Computed values

Crystal & Space group & Case & Method & Formation energy E$_f$ [eV] \\
\hline
ordered Mg$_{0.5}$Zn$_{0.5}$O & Pmc2$_1$ & neutral magnesium vacancy defect, magnesium-rich environment & r2SCAN & 9.0 \\